HISS predicts that the (100) surface of Cd3Zn2S3Se2 (space group #44) (8.1 Å film) (remark: doubtful: it includes the strain energy of another functional's geometry) has a surface energy γ of 0.4 J/m2.